First-principles data

TASK run on Ge2SiO6 in P42/mnm finished: TASK-calculated energy separation between the lowest direct gap and the fundamental gap = 0.00 eV
r2SCAN+rVV10 run on rhombohedral Bi₆Pb₃Ca₃Te₁₆ in R3̄m, (0001) slab finished: γ_surf = 0.2 J/m^2
r2SCANh run on monoclinic RhCu₈La₇O₁₆ in C2/m finished: magnetic moment per atom = 0.0 μ_B/atom
r²SCAN run on HfZr3Sn4O12 in Pc finished: energy relative to the most stable decomposition products = 38 meV/atom
r2SCAN+rVV10 run on monoclinic Ge₂MoO₆ in C2/m finished: max. atomic moment = 0.32 μB, magnetisation μ_0M = 0.00 T, energy of the lowest non-ferromagnetic order relative to the ferromagnetic state = -6 meV per magnetic atom
r²SCAN run on rhombohedral TaHf₂ScC₄ in R3̄m finished: shear modulus μ = 182 GPa, Young's modulus = 435 GPa
r²SCAN run on trigonal Ru₇Ba₈O₂₄ in P3m1 (remark: the magnetic order is undecided) finished: magnetic moment per atom = 0.0 μ_B/atom
HSE06 run on orthorhombic InCdNaI₂Br₂ in Pnma finished: calculated band-gap energy = 2.9 eV
r²SCAN run on trigonal Mg₂CaAsP in P3m1 finished: calculated band-gap energy = 1.7 eV
r²SCAN run on cubic Li₃B₃Te₂O₁₂ in Ia3̄d, (110) slab (remark: may be polar) finished: γ_surf = 1.0 J/m^2
r2SCAN+U run on Ba4Mn4CrO4(SO4)7 in P3, (10-11) surface finished: γ_surf = 0.5 J/m^2
r2SCANh run on orthorhombic Cu₂SrSiSe₄ in I222 finished: volume = 24 Å^3/atom